| Formula | Theory | Remark | ETS − EIS, with the adsorbed reactant as initial state [eV] |
|---|---|---|---|
| the reaction CCHC(CC)CHCHCC* → CCHCCHCHCC* + C2* on Ru(0001) | rev-vdW-DF2 | this method missed its lab check | 1.31 |